Calculated properties

Crystal	Symmetry	Case	Theory	Remark	Total magnetic moment per cell [μB]	Largest atomic spin magnetic moment [μB]
ScAlO3 perovskite	Pnma	Ru substituting for Al, 1 in 8	DFT (PBEsol)	-	1	0.616
Cs2As3	Fmmm, orthorhombic	As_i^× center, 30-site supercell	DFT (PBEsol)	doubtful	0.105	0.013